Simulation summary

## monolayer GaTe/Cr(110) interface
r2SCAN+rVV10 results
unrelaxed work of separation: 1.35 J/m²
spacing: 2.42 Å
work function of the contact: 4.97 eV
change of vacuum level on adding the sheet: -0.776 eV

## SrHfO3(010) [Pnma] on AgLaOS(001) [P4/nmm]
r2SCAN+rVV10 with HSE06 band edges results
valence offset (film less substrate): -1.51 eV
conduction offset (film less substrate): 1.84 eV